LaCd(110)/P(010) interface by r2SCAN+rVV10 with HSE06 band edges (remark: this method failed a lab check: a barrier's change between two metals on one substrate) → electron barrier 0.26 eV, hole barrier 0.13 eV
P42/mnm IrO2(100) on F-43m NbRuSb(110) by r2SCAN+rVV10 with HSE06 band edges (remark: this method failed a lab check: a barrier's change between two metals on one substrate) → electron barrier 0.75 eV, hole barrier 0.24 eV
Hf₂Si(211)/cubic GaN(110) by r2SCAN+rVV10 (remark: this method failed a lab check: work of separation) → work of separation 2.77 J/m²
Fddd TiSi2(010) on P63/mmc WS2(0001) by r2SCAN+rVV10 → shortest distance across 2.82 Å, interface dipole 0.17 eV
Ca₃VN₃(010)/Cr₂O₃(0001) interface by r2SCAN+rVV10 with HSE06 band edges → valence offset (film less substrate) 1.91 eV, conduction offset (film less substrate) -0.72 eV
Nb(110) bonded to rhombohedral oxyfluoride-structured YOF(0001) by r2SCAN+rVV10 with HSE06 band edges → electron barrier 2.27 eV
B substituting for Si at the Mo(110)/4H-SiC(0001) interface, 0.61×10¹⁴ per cm² by DFT-r2SCAN (remark: the reference site may not be converged; an idealized interface; this method failed its lab check on Si and Ge) → segregation energy (from the interior of 4H-SiC) -0.97 eV
tetragonal GeO₂(110)/AlInAs₂(100) [zincblende (110)] by r2SCAN+rVV10 → work of separation 0.95 J/m², shortest distance across 1.83 Å, interface dipole 1.14 eV
amorphous ZrO₂ with a crystalline WN metal gate, with 2 interfacial O atoms per nm² by DFT-r2SCAN (remark: a learned potential made the glass; this method failed its lab check) → effective work function 4.175 eV
B_Al, B_Ga or B_In at the In₀.₅Al₀.₅P/In₀.₅Ga₀.₅P(001) interface, 1.55×10¹⁴ per cm² by DFT-r2SCAN → segregation energy (from the interior of In0.5Ga0.5P) -0.01 eV, segregation energy (from the interior of In0.5Al0.5P) -0.09 eV, partition energy (inside In0.5Al0.5P less inside In0.5Ga0.5P) 0.09 eV, shift of the band offsets (In0.5Al0.5P less In0.5Ga0.5P) -0.01 eV
AuZn(100)/Sc₄C₃(100) by r2SCAN+rVV10 → shortest distance across 2.10 Å
Ge(110)/ScAlN₂(110) [wurtzite (10-10)] interface by r2SCAN+rVV10 with HSE06 band edges → valence offset (film less substrate) 2.43 eV, conduction offset (film less substrate) -1.11 eV